Relaxed structures from a DFT study of Sb on Al's site at the Sb core of the 30° Shockley partial in AlSb (F-43m)

They can include metastable forms and reference structures, such as a clean host or a free molecule. Learned potentials proposed many of the starting structures, and made any amorphous part.

The defect in the dipole's cell (Al287Sb289, charge +1, net moment 1 μB), relaxed in r2SCAN:
576
Lattice="23.3494 -21.4254 1.0394 22.1577 21.4254 -0.9375 0 0 17.4789" pbc="T T T"
Sb 13.612 10.249 -0.407
Al 16.156 11.132 -0.266
Al 31.293 11.13 -0.321
Sb 18.733 6.686 -0.219
Sb 26.313 6.667 -0.179
Al 28.828 7.549 -0.236
Al 21.266 7.565 -0.18
Sb 21.231 10.238 -0.191
Sb 28.789 10.221 -0.236
Al 23.757 11.121 -0.183
Sb 16.183 13.812 -0.236
Al 18.722 14.698 -0.154
Al 26.27 14.685 -0.168
Al 26.392 3.995 -0.122
Sb 23.753 13.797 -0.14
Sb 18.789 17.374 -0.06
Sb 26.291 17.362 -0.077
Al 21.325 18.282 -0.029
Sb 14.082 -0.51 0.148
Al 29.274 -3.118 0.247
Al 14.122 -3.224 0.278
Sb 34.466 -3.909 0.412
Al 11.68 -6.892 0.522
Al 34.445 -6.612 0.519
Sb 11.696 -4.259 0.56
Sb 9.129 -7.64 0.658
Al 6.632 -3.151 0.802
Al 37.026 -3.065 0.91
Sb 6.663 -0.454 1.002
Al 4.212 0.491 1.076
Sb 44.895 -0.463 1.174
Al 42.395 0.447 1.236
Sb 4.597 3.146 1.327
Sb 37.195 -0.406 1.369
Al 7.161 4.021 1.405
Sb 7.233 6.697 1.493
Al 37.579 4.078 1.618
Sb 37.62 6.74 1.659
Al 9.786 7.548 1.691
Sb 12.425 3.071 1.818
Sb 35.073 3.258 1.81
Al 32.588 7.613 1.809
Sb 32.568 10.274 1.839
Al 12.344 11.174 1.754
Al 14.96 4.007 1.948
Sb 14.908 6.681 1.859
Sb 30.096 6.675 1.941
Sb 17.429 10.244 1.931
Al 30.163 3.999 2.004
Sb 22.527 6.669 2.013
Al 17.449 7.568 1.953
Al 25.05 7.552 2.006
Sb 25.011 10.224 1.998
Al 19.964 11.128 1.991
Al 27.529 11.104 1.958
Sb 19.976 13.804 2.033
Sb 27.512 13.775 1.999
Sb 32.745 -0.454 2.116
Sb 20.079 3.113 2.059
Sb 27.657 3.105 2.066
Al 22.605 3.997 2.074
Al 22.503 14.695 2.056
Al 25.072 18.28 2.134
Sb 10.365 -0.715 2.246
Sb 17.698 -0.454 2.246
Sb 25.309 -0.46 2.209
Al 20.223 0.445 2.213
Al 27.82 0.434 2.175
Sb 22.552 17.371 2.151
Al 12.741 0.449 2.265
Sb 20.398 -18.299 2.398
Al 22.915 -17.39 2.362
Sb 22.99 -14.715 2.442
Al 22.994 -6.69 2.441
Sb 22.933 -4.017 2.364
Al 17.878 -3.127 2.385
Al 25.456 -3.13 2.371
Al 17.972 -13.808 2.507
Al 25.515 -13.821 2.451
Sb 17.979 -11.137 2.532
Sb 25.546 -11.145 2.478
Al 20.495 -10.251 2.481
Al 28.077 -10.258 2.525
Sb 20.474 -7.577 2.459
Sb 28.074 -7.582 2.493
Al 15.418 -6.717 2.544
Sb 15.375 -4.032 2.489
Sb 30.568 -4.012 2.473
Al 33.094 -3.077 2.528
Al 30.607 -6.688 2.574
Al 35.057 0.719 2.619
Sb 33.167 -11.182 2.68
Al 12.938 -10.304 2.683
Sb 12.924 -7.641 2.727
Sb 35.717 -7.556 2.735
Al 10.391 -3.344 2.707
Al 7.863 -6.774 2.859
Sb 7.867 -4.11 2.933
Al 38.266 -6.7 2.978
Sb 38.324 -4.022 3.07
Al 8.09 0.467 3.107
Al 40.885 -3.143 3.173
Sb 3.055 -0.463 3.267
Al 0.566 0.459 3.315
Sb 41.15 -0.474 3.403
Al 38.653 0.399 3.506
Sb 8.479 3.095 3.577
Sb 38.801 3.101 3.754
Al 11.058 3.918 3.938
Sb 11.071 6.618 3.906
Al 36.369 7.603 3.866
Al 33.871 4.176 4.007
Sb 33.83 6.815 4
Al 13.606 7.558 4.021
Sb 13.611 10.25 3.964
Al 31.308 11.128 4.045
Al 28.835 7.561 4.13
Sb 28.796 10.233 4.132
Al 16.152 11.138 4.105
Sb 16.173 13.82 4.139
Sb 16.256 3.113 4.164
Sb 31.429 3.104 4.175
Al 18.795 4.005 4.223
Al 26.392 3.995 4.243
Sb 18.726 6.677 4.152
Sb 26.321 6.668 4.187
Al 21.259 7.56 4.191
Sb 21.231 10.235 4.177
Al 23.757 11.122 4.187
Sb 23.762 13.799 4.228
Al 18.713 14.699 4.221
Al 26.282 14.69 4.201
Al 31.526 0.409 4.326
Sb 23.879 3.107 4.266
Sb 18.768 17.375 4.324
Sb 26.329 17.37 4.287
Al 21.302 18.28 4.349
Sb 21.528 -0.455 4.386
Sb 29.027 -0.463 4.403
Al 24.038 0.437 4.377
Al 16.412 0.451 4.418
Sb 24.157 -18.289 4.543
Al 21.663 -3.125 4.536
Sb 13.888 -0.479 4.53
Al 19.143 -17.401 4.6
Al 26.69 -17.379 4.559
Sb 26.776 -14.705 4.641
Al 21.729 -13.824 4.634
Sb 24.261 -7.581 4.634
Al 19.211 -6.694 4.643
Sb 19.151 -4.02 4.568
Sb 26.734 -4.025 4.578
Al 29.26 -3.124 4.623
Sb 19.213 -14.721 4.674
Al 29.313 -13.818 4.708
Sb 21.751 -11.146 4.663
Sb 29.358 -11.138 4.724
Al 16.721 -10.26 4.728
Al 24.274 -10.256 4.659
Sb 16.7 -7.588 4.713
Al 26.79 -6.697 4.663
Al 14.095 -3.152 4.67
Sb 14.217 -11.166 4.836
Al 31.899 -10.251 4.84
Sb 31.918 -7.557 4.783
Sb 34.484 -3.907 4.777
Al 11.632 -6.733 4.904
Al 34.452 -6.611 4.884
Sb 11.606 -4.043 4.949
Sb 9.128 -7.629 5.026
Al 6.692 -3.166 5.164
Al 35.117 0.717 5.234
Al 37.066 -3.099 5.259
Sb 6.915 -0.481 5.313
Al 4.402 0.461 5.412
Sb 44.809 -0.463 5.577
Al 42.313 0.45 5.647
Sb 37.43 -0.474 5.718
Sb 4.624 3.133 5.688
Al 7.176 4.016 5.755
Sb 7.242 6.694 5.853
Al 37.606 4.08 5.959
Sb 37.629 6.741 6.031
Sb 35.117 3.233 6.136
Al 9.789 7.557 6.053
Al 12.343 11.179 6.122
Sb 12.396 3.049 6.196
Sb 14.9 6.667 6.23
Al 32.582 7.624 6.212
Sb 32.567 10.282 6.223
Al 14.944 3.986 6.313
Al 30.153 4.005 6.34
Sb 30.09 6.68 6.309
Al 17.442 7.562 6.321
Sb 17.428 10.239 6.298
Al 27.532 11.105 6.328
Sb 20.089 3.116 6.42
Sb 27.649 3.106 6.434
Al 22.612 4.001 6.44
Sb 22.533 6.672 6.379
Al 25.055 7.554 6.371
Sb 25.014 10.226 6.367
Al 19.964 11.124 6.359
Sb 19.98 13.8 6.398
Sb 27.514 13.776 6.372
Al 22.507 14.695 6.42
Sb 32.962 -0.393 6.47
Sb 22.562 17.372 6.51
Al 25.083 18.284 6.488
Sb 17.773 -0.459 6.558
Sb 25.278 -0.464 6.588
Al 20.273 0.449 6.552
Al 27.778 0.434 6.57
Al 22.901 -17.387 6.737
Sb 22.929 -4.019 6.735
Al 17.887 -3.13 6.744
Al 25.45 -3.132 6.742
Sb 20.38 -18.296 6.774
Sb 22.983 -14.712 6.814
Al 25.509 -13.812 6.824
Sb 25.546 -11.136 6.849
Sb 20.472 -7.577 6.832
Al 22.992 -6.692 6.813
Sb 15.39 -4.048 6.827
Sb 30.592 -3.99 6.837
Al 12.649 0.426 6.76
Al 17.978 -13.806 6.874
Sb 17.98 -11.135 6.905
Al 20.496 -10.25 6.853
Al 28.079 -10.248 6.897
Sb 28.083 -7.57 6.863
Al 15.431 -6.723 6.901
Al 30.619 -6.672 6.941
Al 33.124 -3.042 6.885
Sb 33.167 -11.176 7.049
Al 12.939 -10.308 7.024
Sb 12.933 -7.648 7.029
Sb 35.712 -7.551 7.108
Al 7.866 -6.775 7.234
Al 10.368 -3.288 7.226
Sb 7.86 -4.113 7.333
Al 38.259 -6.695 7.36
Sb 38.304 -4.015 7.469
Al 40.863 -3.133 7.557
Sb 3.103 -0.456 7.563
Al 0.609 0.461 7.635
Al 7.989 0.488 7.593
Sb 10.363 -0.662 7.807
Sb 41.053 -0.457 7.829
Al 38.548 0.474 7.968
Sb 8.455 3.118 7.956
Sb 38.784 3.148 8.14
Al 36.364 7.612 8.236
Al 11.046 3.94 8.295
Al 33.869 4.055 8.35
Sb 11.065 6.635 8.274
Sb 13.613 10.255 8.331
Sb 33.854 6.727 8.359
Al 13.606 7.564 8.384
Al 31.296 11.136 8.417
Sb 16.287 3.12 8.52
Sb 31.393 3.133 8.534
Sb 18.738 6.688 8.518
Al 28.831 7.553 8.503
Sb 21.234 10.24 8.547
Sb 28.793 10.225 8.503
Al 16.157 11.136 8.471
Sb 16.183 13.815 8.503
Al 31.609 0.47 8.613
Sb 23.881 3.108 8.636
Al 18.814 4.019 8.584
Al 26.395 3.998 8.615
Sb 26.316 6.67 8.559
Al 21.269 7.568 8.558
Al 23.759 11.124 8.556
Sb 23.756 13.799 8.599
Al 18.723 14.7 8.585
Al 26.274 14.687 8.57
Sb 29.1 -0.452 8.737
Al 16.586 0.465 8.742
Sb 18.789 17.375 8.68
Sb 26.297 17.363 8.658
Al 21.325 18.283 8.712
Sb 14.135 -0.5 8.8
Sb 21.52 -0.455 8.76
Al 24.027 0.437 8.759
Sb 24.166 -18.288 8.903
Al 26.699 -17.382 8.914
Sb 19.146 -4.02 8.938
Sb 26.744 -4.014 8.945
Al 21.66 -3.126 8.907
Al 19.142 -17.394 8.98
Sb 19.212 -14.715 9.048
Sb 26.779 -14.707 9.002
Al 21.729 -13.82 9.008
Sb 21.755 -11.143 9.034
Al 24.277 -10.252 9.031
Sb 24.267 -7.576 9.004
Al 19.204 -6.695 9.016
Al 26.795 -6.689 9.031
Al 14.144 -3.181 9.02
Al 29.273 -3.118 8.985
Al 29.319 -13.826 9.071
Sb 29.358 -11.144 9.092
Al 16.711 -10.265 9.099
Sb 16.69 -7.591 9.084
Sb 14.194 -11.142 9.211
Al 31.897 -10.251 9.209
Sb 31.912 -7.558 9.155
Sb 34.465 -3.908 9.152
Al 11.686 -6.872 9.255
Al 34.445 -6.611 9.258
Sb 11.715 -4.239 9.275
Sb 9.137 -7.633 9.395
Al 6.64 -3.153 9.531
Al 37.025 -3.065 9.65
Sb 6.694 -0.461 9.707
Al 4.243 0.488 9.805
Sb 44.891 -0.463 9.923
Al 42.393 0.448 9.981
Sb 37.193 -0.406 10.11
Sb 4.602 3.145 10.063
Al 7.164 4.021 10.129
Sb 7.234 6.698 10.232
Al 37.579 4.077 10.36
Sb 37.621 6.739 10.402
Al 9.783 7.558 10.423
Sb 12.453 3.096 10.526
Al 32.59 7.618 10.548
Al 12.345 11.177 10.492
Sb 35.072 3.258 10.551
Sb 14.921 6.695 10.591
Sb 32.57 10.28 10.578
Sb 10.442 -0.66 10.74
Al 14.985 4.024 10.662
Al 30.164 4.002 10.743
Sb 30.098 6.679 10.68
Al 17.46 7.579 10.688
Al 25.058 7.561 10.744
Sb 25.019 10.233 10.737
Sb 17.435 10.253 10.669
Al 19.97 11.135 10.73
Al 27.537 11.115 10.696
Sb 27.525 13.788 10.736
Sb 20.096 3.121 10.788
Sb 27.658 3.107 10.805
Al 22.618 4.007 10.809
Sb 22.537 6.678 10.75
Sb 19.98 13.81 10.772
Al 22.508 14.699 10.794
Sb 25.309 -0.458 10.948
Sb 32.741 -0.453 10.856
Al 27.82 0.435 10.914
Al 12.826 0.471 10.881
Al 20.297 0.455 10.943
Sb 22.559 17.375 10.89
Al 25.081 18.282 10.869
Sb 17.802 -0.457 10.951
Sb 20.397 -18.297 11.139
Al 22.914 -17.388 11.103
Sb 22.936 -4.015 11.102
Al 17.899 -3.131 11.124
Al 25.458 -3.128 11.111
Sb 22.989 -14.713 11.182
Al 17.973 -13.808 11.248
Al 25.514 -13.82 11.192
Sb 25.545 -11.144 11.219
Al 20.495 -10.251 11.221
Sb 20.476 -7.577 11.198
Sb 28.072 -7.579 11.233
Al 22.995 -6.688 11.181
Sb 15.398 -4.048 11.208
Sb 30.566 -4.01 11.213
Sb 17.98 -11.137 11.273
Al 28.076 -10.255 11.265
Al 15.429 -6.725 11.28
Al 30.606 -6.686 11.314
Al 33.092 -3.076 11.268
Sb 33.166 -11.174 11.421
Al 12.935 -10.285 11.426
Al 10.4 -3.271 11.379
Al 35.055 0.718 11.359
Sb 12.922 -7.616 11.469
Sb 35.717 -7.553 11.475
Al 7.877 -6.755 11.593
Al 38.266 -6.699 11.718
Sb 7.89 -4.088 11.663
Sb 38.324 -4.021 11.81
Al 8.166 0.46 11.764
Al 40.886 -3.143 11.913
Sb 3.08 -0.461 11.998
Sb 41.147 -0.474 12.146
Al 0.584 0.459 12.054
Al 38.651 0.398 12.247
Sb 8.487 3.089 12.301
Sb 38.801 3.099 12.494
Al 11.053 3.933 12.615
Sb 11.079 6.632 12.643
Al 36.367 7.609 12.605
Al 33.87 4.178 12.747
Sb 33.83 6.817 12.739
Sb 13.615 10.255 12.703
Al 13.617 7.564 12.75
Al 16.156 11.142 12.843
Al 31.315 11.144 12.784
Sb 16.295 3.14 12.882
Sb 31.428 3.106 12.915
Sb 18.74 6.694 12.888
Sb 26.325 6.674 12.927
Al 21.272 7.572 12.929
Al 28.84 7.57 12.869
Sb 21.238 10.245 12.916
Sb 28.803 10.244 12.871
Al 23.764 11.13 12.926
Sb 16.175 13.823 12.878
Al 26.29 14.696 12.937
Sb 14.123 -0.507 13.027
Sb 23.883 3.111 13.006
Al 18.831 4.026 12.956
Al 26.396 4 12.983
Sb 23.769 13.806 12.967
Al 18.716 14.701 12.96
Sb 26.34 17.378 13.024
Sb 21.547 -0.452 13.139
Sb 29.023 -0.461 13.145
Al 24.053 0.441 13.125
Al 31.523 0.41 13.066
Al 16.583 0.497 13.113
Sb 18.771 17.376 13.062
Al 21.306 18.281 13.087
Sb 24.161 -18.288 13.281
Al 19.143 -17.4 13.34
Al 26.695 -17.382 13.295
Sb 19.162 -4.021 13.31
Sb 26.733 -4.022 13.319
Al 21.673 -3.123 13.279
Sb 19.213 -14.721 13.416
Sb 26.777 -14.707 13.38
Al 21.729 -13.823 13.375
Al 29.313 -13.816 13.444
Sb 21.751 -11.145 13.404
Al 24.274 -10.255 13.4
Sb 24.261 -7.579 13.375
Al 19.215 -6.696 13.385
Al 26.789 -6.695 13.404
Al 14.123 -3.174 13.385
Al 29.259 -3.123 13.363
Sb 29.358 -11.136 13.463
Al 16.723 -10.26 13.47
Sb 16.703 -7.589 13.454
Sb 31.917 -7.556 13.524
Sb 34.484 -3.907 13.516
Sb 14.216 -11.159 13.574
Al 31.898 -10.249 13.581
Al 11.631 -6.67 13.637
Al 34.452 -6.611 13.625
Sb 11.591 -3.949 13.667
Sb 9.138 -7.607 13.763
Al 6.706 -3.158 13.893
Al 37.066 -3.099 13.999
Sb 6.986 -0.475 14.013
Al 35.115 0.718 13.974
Al 4.447 0.455 14.134
Sb 44.818 -0.462 14.312
Al 42.319 0.45 14.385
Sb 4.635 3.129 14.423
Sb 37.428 -0.474 14.458
Al 7.183 4.018 14.48
Sb 7.244 6.695 14.587
Al 37.605 4.08 14.698
Sb 37.629 6.742 14.768
Al 9.79 7.554 14.793
Sb 12.435 3.17 14.926
Sb 35.116 3.234 14.875
Al 12.345 11.177 14.863
Sb 14.906 6.681 14.967
Sb 30.091 6.683 15.049
Al 32.582 7.628 14.951
Sb 17.431 10.245 15.037
Sb 32.567 10.288 14.961
Al 15.026 4.005 15.052
Al 30.153 4.007 15.08
Sb 22.535 6.674 15.12
Al 17.454 7.569 15.059
Al 25.057 7.555 15.112
Sb 25.014 10.227 15.106
Al 19.968 11.128 15.099
Al 27.532 11.105 15.068
Sb 19.983 13.803 15.138
Sb 27.511 13.776 15.113
Sb 32.961 -0.393 15.21
Sb 20.093 3.119 15.163
Sb 27.649 3.108 15.175
Al 22.617 4.003 15.182
Al 22.51 14.698 15.159
Sb 22.567 17.374 15.248
Al 25.089 18.286 15.226
Sb 17.786 -0.459 15.311
Sb 25.276 -0.462 15.341
Sb 12.513 0.307 15.332
Al 27.777 0.435 15.316
Al 20.287 0.453 15.306
Sb 20.382 -18.297 15.513
Al 22.904 -17.389 15.475
Sb 22.931 -4.017 15.48
Al 17.897 -3.134 15.483
Al 25.452 -3.131 15.485
Sb 22.985 -14.713 15.553
Al 17.978 -13.805 15.615
Al 25.51 -13.813 15.563
Sb 17.981 -11.134 15.648
Sb 25.547 -11.137 15.588
Al 20.496 -10.25 15.594
Al 28.08 -10.249 15.637
Sb 20.472 -7.576 15.575
Sb 28.083 -7.57 15.602
Al 15.431 -6.723 15.64
Al 22.992 -6.69 15.555
Sb 15.393 -4.042 15.564
Sb 30.592 -3.989 15.577
Al 33.124 -3.042 15.625
Al 30.619 -6.671 15.682
Sb 33.169 -11.178 15.789
Al 12.935 -10.292 15.756
Sb 12.924 -7.624 15.758
Sb 35.713 -7.553 15.848
Al 7.863 -6.78 15.974
Al 10.355 -3.308 15.993
Al 38.26 -6.695 16.1
Sb 7.843 -4.116 16.075
Sb 38.305 -4.015 16.208
Al 40.864 -3.133 16.296
Sb 3.124 -0.454 16.287
Al 0.622 0.459 16.366
Al 7.919 0.514 16.352
Sb 41.054 -0.457 16.565
Al 38.549 0.474 16.706
Sb 8.445 3.125 16.694
Sb 10.188 -0.746 16.853
Sb 38.785 3.148 16.878
Sb 11.066 6.619 17.012
Al 36.364 7.613 16.97
Al 11.034 3.918 17.075
Al 33.869 4.055 17.089
Sb 33.854 6.727 17.097
Al 13.606 7.557 17.13
Sb 16.283 3.124 17.281
Sb 31.393 3.133 17.273
Al 18.818 4.017 17.33
Al 31.61 0.471 17.353
Sb 23.877 3.106 17.381
Sb 21.5 -0.454 17.525
Sb 29.102 -0.452 17.479
Al 24.012 0.435 17.51
Al 16.556 0.472 17.468
Sb 24.171 -18.29 17.641
Al 19.143 -17.394 17.718
Al 26.704 -17.384 17.651
Sb 26.782 -14.709 17.739
Al 21.729 -13.821 17.747
Sb 24.268 -7.577 17.744
Sb 19.14 -4.017 17.685
Sb 26.745 -4.015 17.686
Al 21.656 -3.125 17.65
Sb 19.212 -14.716 17.787
Al 29.321 -13.829 17.809
Sb 21.755 -11.144 17.774
Sb 29.359 -11.146 17.83
Al 16.709 -10.26 17.839
Al 24.278 -10.253 17.771
Sb 16.685 -7.584 17.829
Al 19.2 -6.693 17.757
Al 26.796 -6.69 17.771
Sb 14.192 -11.14 17.94
Al 31.898 -10.254 17.949
Sb 31.913 -7.56 17.894
